Simulation summary

Formula	Case	Theory	Remark	net upward shift of the chlorine atom 10.3 fs into the trajectory [Å]	net upward shift of the chlorine atom 19.3 fs into the trajectory [Å]	net upward shift of the chlorine atom 32.8 fs into the trajectory [Å]	net upward shift of the chlorine atom 49.3 fs into the trajectory [Å]	net upward shift of the chlorine atom 73.3 fs into the trajectory [Å]	net upward shift of the chlorine atom 104.8 fs into the trajectory [Å]
reconstructed a-SiO$_{2}$ surface with OH, where Cl has displaced OH at 0.7 per square nanometre	recoil ejection of Cl from the surface, individual trajectory of chlorine recoiling perpendicularly outward from 0.81 Å below the slab's highest atom, initial kinetic energy 6.207 eV, 1 Cl–Si bond to the surface, 0 K, 1.45 nm² cell	r²SCAN molecular dynamics	a learned potential made the glass	0.58	1.01	1.53	2.01	2.51	3.02